Computed values

Crystal	Space group	System	Method	Theoretical bandgap [eV]
LaAlTa2O8	C2	-1% biaxial strain in the (100) plane	PBE	3.43